DFT results

germanium (Ge), arsenic interstitial, N_defect = 1e20 cm^-3, charge state -1, free-carrier scattering omitted / PBEsol (partly with r2SCAN force constants) + T-matrix and Boltzmann transport (remark: the same calculation in r2SCAN missed its lab check on dopants that give free carriers; from a small supercell, whose images affect the defect strongly; the host's gap nearly or wholly closes in this functional) / phonon heat conductivity at a temperature of 200 K 32.4 W/m-K / phonon heat conductivity at a temperature of 400 K 19.2 W/m-K / phonon heat conductivity at a temperature of 600 K 13.6 W/m-K
Mg2Ni3P (R-3m) / PBEsol (remark: not checked against measurements) / (ρ₀λ)_a, constant mean free path 16.2 ×10⁻¹⁶ Ω m² / (ρ₀λ)_c, constant mean free path 5.94 ×10⁻¹⁶ Ω m² / (ρ₀λ)_avg, average over transport directions, constant mean free path 10.3 ×10⁻¹⁶ Ω m²